DFT results

Compound; Space group; Case; Functional; Remark; Result
amorphous ZrSiO4; -; one Ne atom, at one cell's lowest site, centred 2.82 Å from the nearest atom of the undisturbed glass, closest contact Ne to O 2.83 Å; r2SCAN+rVV10; "not checked against measurements; a learned potential made the glass"; "solution energy E_sol (gas-phase reference, negative = bound) -0.16 eV; zero-point energy correction to the solution energy 0.01 eV"
cubic OsAl; Pm3̄m, cubic; silver substitutional on aluminum, rich limits set by the pure elements or spontaneous vacancies, ignoring other compounds; optB86b-vdW on r2SCAN geometries; not checked against measurements; "defect formation energy of dissolved Ag, Os-rich chemical potentials, bulk Ag reference 2.63 eV; defect formation energy of dissolved Ag, Al-rich chemical potentials, bulk Ag reference 3.37 eV"